HfHg (P4/nmm) was studied in optB86b-vdW, where its density of Hf d states at the Fermi level equals 1.18 per eV per Hf atom.
Within r2SCAN+rVV10, CdHf (P4/nmm) is found to have a density of Hf d states at the Fermi level of 0.66 per eV per Hf atom.